First-principles data

interstitial C at the asymmetric 35.4° grain boundary (1 -4 1)/(-11 -4 5) (Σ27) in bcc W, site ranked 11 of 77 from the most stable by a learned potential, 0.78 solute atoms per nm² by RPBE (remark: not checked against measurements) → segregation energy relative to the most stable bulk W site (negative = bound) -2.25 eV